First-principles data

Task: estimate the DFT-r2SCAN result for Mo2OsB2 (Pnnm).
Answer: perceptual lightness L* 82, CIE a* 0.00, CIE b* 4 and C*ab 4